First-principles data

crystal, symmetry, system, theory, result
TiCdTeO₆, "P312, #149", "(112̄0) surface, film 10.3 angstroms in thickness", HSE, mean distance to the nearest neighbour 1.903 Å; distance between the film's outermost nuclei 9.636 Å; shortest distance between two atoms 1.682 Å
Si₂GeSn, "Pmm2, #25", "V_Sn⁰ center (next to 2 Ge and 2 Sn), supercell size: 32 atoms, reference: pure elements", PET-MAD-S 1.6 (machine-learned potential), formation energy 0.73 eV
BiBa₂, "I4/mmm, #139", -, r2SCAN-L, density of states within about 0.4 eV of the Fermi level 0.553 states/eV per atom
PdFeP, "P4/nmm, #129", "As_P center, 1-in-8 replacement", PBEsol+SOC, "density of states within about 0.4 eV of the Fermi level 0.917 states/eV per atom; net spin moment of the cell 4.728 μB; largest spin moment on one atom 0.581 μB; largest orbital moment on one atom, in size 0.013 μB"